Calculated properties

r2SCAN molecular dynamics run on cubic AlAs (aluminum arsenide) (F-43m, #216), primary knock-on arsenic atom, PKA bonded to 4 Al, 144-atom supercell, 0 K, recoil along [0.75 0.4 1], 54° from the direction to a bonded neighbor, impact parameter 1.4 Å relative to the As atom 3.8 Å ahead (remark: not checked against measurements; from the kinematics of one head-on collision with a free atom) finished: minimum Xe ion energy to give the threshold recoil (for any lasting damage) = 17.7 eV, minimum electron energy to give the threshold recoil (for any lasting damage) = 402 keV